First-principles data

Formula & Symmetry & Case & Method & Remark & Result \\
\hline
hydroxylated bixbyite In2O3(111), with 3.4 bridging OH per nm² & - & band of the antisymmetric Si-C stretch of CH3 bonded to Si (mixed with the rock of CH3 bonded to Si; one mode per cell) at the reacting site after the step O-H* + SiMe3(NMe2) → O-SiMe3* + HNMe2, 1.8 nm² cell & r2SCAN+rVV10 & such values missed their lab check in r2SCAN+rVV10; noisy force constants; the product may have lower forms & harmonic wavenumber 686 cm-1; harmonic wavenumber with D in place of H 560 cm-1 \\
α-cristobalite SiO₂(101) slab with 4.9 single Si–OH groups per square nanometer of surface & - & reaction O-H* + AsCl3 → O-AsCl2* + HCl (first ligand exchange), 1.63 nm² cell & r2SCAN+rVV10 & - & zero-point correction to the activation barrier (from the adsorbed state) 0.01 eV; zero-point correction to the transition-state energy (relative to the separated reactants) 0.02 eV; zero-point correction to the adsorption energy before reaction 0.01 eV; zero-point correction to the reaction energy (from the separated reactants to the separated products) -0.11 eV \\
the reaction cyclo[CH(SiH)CHCHCHCH]* → (Cp)* + SiH* on Si-terminated HfSi(210) (axes b < c < a) & - & - & rev-vdW-DF2 & this method missed its lab check & activation barrier from the adsorbed reactant 0.55 eV \\
amorphous oxide with a metal composition of In:Ga:Zn = 2:1:1 & - & O atom (bonded to 2 In and 2 Zn; 3.10 Å from the defect) at an O vacancy holding one H (charge +1; as H on metal; the missing O was bonded to 1 In and 2 Ga; nearest metals Ga at 1.7 Å, Ga at 2.2 Å, In at 2.3 Å, In at 3.0 Å and Zn at 3.4 Å) & r²SCAN & not checked against measurements; a learned potential made the glass; without the cell's charged background, about 0.2 eV higher per unit of positive charge; with the core hole its sign may differ & initial-state O 1s binding-energy shift (relative to its element's mean in the defect-free film) 0.69 eV; initial-state O 1s binding-energy shift (relative to the same atom without the defect) 0.03 eV \\
zinc-blende indium(III) phosphide & F-43m & beryllium-vacancy pair (Be(In)–V(P)), charge +2, atom: In with 3 P at 2.49 to 2.50 Å, 3.1 Å from the defect & r2SCAN ΔSCF & such values missed their lab check, which had only other elements; one k-point can split like atoms by about 0.3 eV & core-level In 3d binding-energy shift (relative to the perfect crystal) 1.02 eV; initial-state part of the In 3d shift (relative to the perfect crystal) 1.07 eV; final-state (screening) part of the In 3d shift (relative to the perfect crystal) -0.05 eV \\
Mo_Ru in a-Ru₅₀Ta₅₀ & - & mean over sites & PBEsol on r2SCAN geometries & the same calculation in r2SCAN missed its lab check; a learned potential made the glass; only 1 site gave a value; sites were chosen for an easy hop of the host's atom & activation energy of the vacancy hop relative to Ru's own (barrier difference less binding) -0.26 eV \\
PtAl2 & Fm-3m & Li on Pt's site, rich limits set by the pure elements or spontaneous vacancies, ignoring other compounds & RPBE on r2SCAN geometries & not checked against measurements & solution energy (Pt-rich, Li from bulk Li) 3.39 eV; solution energy (Al-rich, Li from bulk Li) 0.76 eV \\
amorphous phase of Ta₃N₅ & - & reaction Ta-N + H2S → Ta-SH + H-N of one molecule with one Ta-N bond, at one 2.01 Å bond picked for a low transition state and as typical, with the attacked Ta bonded to 5 N, and the leaving N to 3 Ta at angles of 101° and 141° to the bond & r2SCAN+rVV10 & this method missed its lab check on reaction energies; a learned potential made the glass; other bonds change too; the search is unsure in glasses with a metal; the molecule falls apart with no barrier; the attacked bond doesn't fully break; includes a lasting rearrangement of the glass & reaction energy (from the free gas and the empty glass, negative if favourable) 0.05 eV \\
cleavage of the Ge–O bond by H₃PO₄ in water for the Ge(OH)₃-OSiH₃ cluster model of oxidized SiGe & - & 6 further explicit waters, etchant at 1 mol/L, associative path & ωB97M-V/SMD//B3LYP-D4 & this method missed its lab check; the change with temperature is unreliable & Gibbs energy barrier at 80 °C (largest rise from the reactants or any minimum reached first) 64.0 kJ/mol; log10 of the Eyring rate per bond in s⁻¹ (80 °C, 1 mol/L of etchant) 3.4; Gibbs energy barrier at 160 °C (largest rise from the reactants or any minimum reached first) 83.0 kJ/mol; log10 of the Eyring rate per bond in s⁻¹ (160 °C, 1 mol/L of etchant) 2.9 \\
tantalum monocarbide & Fm-3m & free-standing (100) slab, 0.22 nm thick,, 1 atomic layer, 300 K, current along [011] & PBEsol on rescaled r2SCAN geometries & not checked against measurements & ballistic conductance per width 2.37 G₀/nm; ballistic conductance per cross-sectional area 0.827 ×10¹⁵ S/m²; ratio to the bulk's ballistic conductance per area 0.764; ratio to the bulk's conductivity (at the same constant relaxation time) 0.384; share of the ballistic conductance in the majority spin channel 77 % \\
subsurface interstitial C under the Ni-terminated δ-Ni₂Si(100) surface & - & axes b < a < c, 1.9 C atoms/nm², most stable site 2.15 to 4.3 Å deep & r2SCAN+rVV10 on rescaled rev-vdW-DF2 geometries & the same calculation in rev-vdW-DF2 missed its lab check on pure metals; the clean slab may be magnetic & absorption energy (C taken from gaseous CH4 minus 2 H2, negative if exothermic) 4.08 eV \\
diamond-cubic germanium & - & chromium interstitial defect (Crᵢ), charge +1, 5 unpaired electrons, no free-carrier scattering, 1e20 defects/cm³ & PBEsol (partly with r2SCAN force constants) + T-matrix and Boltzmann transport & the same calculation in r2SCAN missed its lab check on dopants that give free carriers; leaves out scattering by the defect's spin or reorientation; the host's gap nearly or wholly closes in this functional; rough, as an atom is too loosely held to be harmonic; sensitive to a small gap between the defect's levels & mean phonon-defect scattering rate (0.5 THz) 0.15 ns⁻¹; mean phonon-defect scattering rate (1 THz) 15 ns⁻¹; mean phonon-defect scattering rate (1.5 THz) 39 ns⁻¹; mean phonon-defect scattering rate (2 THz) 67 ns⁻¹; mean phonon-defect scattering rate (3 THz) 58 ns⁻¹; mean phonon-defect scattering rate (4 THz) 35 ns⁻¹ \\
PH₂ adsorbed on Al/Cu-terminated η2-CuAl(001) (axes b < c < a) & - & - & RPBE//rev-vdW-DF2 & the same calculation in rev-vdW-DF2 missed its lab check & formation energy (against PH3(g) and H2(g)) -0.86 eV \\
step MoOCl₄* + B* → MoOCl₃* + BCl* on Mo(321) with a preadsorbed B coverage of 16.2 nm⁻² & - & 1.11 nm² cell & harmonic transition-state theory on RPBE//rev-vdW-DF2 & it may split as it lands; the surface itself rearranges; the search may have missed a lower arrangement of the layer; may be too fast, as any rise to the separated fragments isn't counted & log10 of the forward rate constant in s⁻¹ (200 °C, per site at unit coverages) -1.1; log10 of the forward rate constant in s⁻¹ (300 °C, per site at unit coverages) 1.3; log10 of the forward rate constant in s⁻¹ (400 °C, per site at unit coverages) 3.0 \\
dissociation of adsorbed CH₃CH₂OH to adsorbed CH₃CHOH and H on Ru(0001) with 2.5 preadsorbed acetylacetonate ligands per nm² & - & 1.59 nm² cell, acac: acetylacetonate & harmonic transition-state theory on optB88-vdW//rev-vdW-DF2 & the same calculation in rev-vdW-DF2 missed its lab check on clean surfaces' barriers & log10 of the forward rate constant in s⁻¹ (200 °C) 3.9; log10 of the forward rate constant in s⁻¹ (300 °C) 5.5; log10 of the forward rate constant in s⁻¹ (400 °C) 6.6; log10 of the backward rate constant in s⁻¹ (300 °C, per site at unit coverages) 5.1 \\
Si₀.₅Ge₀.₅(100)-p(2×2) (clean, asymmetric-dimer model) & - & Cl atom (bonded to Si of the surface) of reacted BCl3 (split into BCl2 (on Ge) and Cl (on Si)), coverage 0.82 per nm² & r2SCAN ΔSCF on r2SCAN+rVV10 geometries & not checked against measurements; one random arrangement of the alloy; other products may be lower & core-level Cl 2p3/2 binding-energy shift (relative to Cl bonded to B in gaseous BCl3) -2.99 eV; initial-state part of the Cl 2p3/2 shift (relative to Cl bonded to B in gaseous BCl3) -0.61 eV; final-state (screening) part of the Cl 2p3/2 shift (relative to Cl bonded to B in gaseous BCl3) -2.38 eV \\